Simulation summary

formula	space group	case	functional	remark	result
monoclinic LaAl$_{3}$O$_{6}$	C2/c	-	the study of doping limits (r2SCAN, against HSE06's band edges)	-	n-type doping limit below the conduction-band bottom 0.27 eV
orthorhombic Zr$_{2}$Au$_{3}$Al$_{5}$	Cmc2$_{1}$	-	r2SCAN+rVV10	-	shear modulus 64 GPa; Young's modulus 166 GPa
In6Al7	R-3m	-	r²SCAN	-	bulk modulus 57 GPa
tetragonal Sr$_{2}$ZnMoO$_{6}$	-	-	HSE06	-	calculated least direct gap 3.91 eV; density 5.80 g/cm³; energy above competing phases 26 meV/atom
cubic Sc$_{2}$Ni$_{21}$B$_{6}$	Fm$\bar{3}$m	-	r²SCAN	-	energy of formation -0.36 eV/atom
Ti4ZnGa3	Fmmm	-	r²SCAN	-	density 6.30 g/cm³; energy above competing phases 12 meV/atom; cohesive energy 4.06 eV/atom; states at Fermi level 0.67 per eV per atom
(130)-oriented CrB-type vanadium monoboride surface	Cmcm	-	r²SCAN	-	surface energy 4.06 J/m2
orthorhombic Tb$_{2}$Tl	Pmmn	face: (0 1 0)	r²SCAN	-	mean surface energy of the equilibrium shape 1.02 J/m²; share of the equilibrium shape on its main form of face 34 %; flatness of the equilibrium shape 1.01; elongation of the equilibrium shape 1.16; sphericity of the equilibrium shape 0.94; share of the equilibrium shape on {010} 3.1 %
(011)-oriented monoclinic MnAsS$_{3}$ surface	C2/m	-	r2SCAN+rVV10	perhaps lowered by a distortion	surface energy 0.37 J/m2
orthorhombic Cu$_{2}$HgIn$_{2}$S$_{5}$	C222$_{1}$	-	r²SCAN	-	volume 22.1 Å³/atom
monoclinic Ca$_{3}$Mo$_{2}$O$_{7}$	Cc	-	r2SCAN+U	-	volume 12.7 Å³/atom
monoclinic Ga$_{2}$Al$_{2}$SiO$_{8}$	C2/m	-	r²SCAN	-	net moment 0.00 μB/atom
orthorhombic Bi$_{2}$GeO$_{5}$	Cmc2$_{1}$	-	r²SCAN	-	net moment 0.00 μB/atom
rhombohedral ScNb$_{3}$(PO$_{4}$)$_{6}$	R3	-	r2SCAN+rVV10	-	density 3.08 g/cm³; energy above competing phases -11 meV/atom; cohesive energy 6.09 eV/atom
orthorhombic Li$_{2}$HfSe$_{2}$S	Immm	-	an optimally tuned hybrid (PBE-based)	-	tuned share of exact exchange at short range 33.6 %; spread of the Wannier function that it's tuned on 2.47 Å²
(110)-oriented B2 cobalt aluminide surface	Pm$\bar{3}$m	-	RPBE	-	adsorption energy of C by RPBE 2.03 eV
ilmenite-type zinc metagermanate	R$\bar{3}$	start: r²SCAN, carriers: electrons	G0W0@r2SCAN	-	electron mass by G0W0, in the lightest direction 0.26 mₑ; electron mass by G0W0, in the heaviest direction 0.28 mₑ; assured density-of-states mass of the electrons by G0W0 0.26 mₑ; complexity factor of the electrons by G0W0 1; assured complexity factor of the electrons by G0W0 1
LiGeTe2	P-1	-	HSE06	-	calculated least direct gap 1.23 eV; calculated band gap with spin-orbit coupling 0.94 eV
tetragonal GdCuSb$_{2}$	P4/nmm	-	r2SCAN+rVV10	-	volume 22.8 Å³/atom
CaPbTe2	P4/mmm	-	optB86b-vdW	-	net moment 0.00 μB/atom
CaNb4O8	Cm	-	r2SCAN+rVV10	-	volume 12.2 Å³/atom
9R-barium manganite	R$\bar{3}$m	-	r²SCAN	-	calculated band gap 2.47 eV
tetragonal Ni$_{5}$InAl$_{2}$	I4/mmm	-	r²SCAN	-	net moment 0.00 μB/atom
orthorhombic BaHgSe$_{2}$	Pmc2$_{1}$	-	r²SCAN	-	energy of formation -1.36 eV/atom